Calculated properties

According to r2SCAN, rhombohedral YCu₃Te₃ (space group R3̄) has a density of 6.58 g/cm³, an energy above competing phases of 36 meV/atom and a cohesive energy of 3.84 eV/atom. As measured, YCu3Te3 (trigonal, P-3) has a density of 6.4 g/cm³ (directly measured, not X-ray).